compound; space group; case; theory; remark; energy of substitution [eV]
Co8Nb2TaTi; P3m1; Co-site Fe (Fe_Co) (site 4 of 4), 1 in 24; r²SCAN+rVV10; doubtful: it includes the strain energy of another functional's geometry; 0.0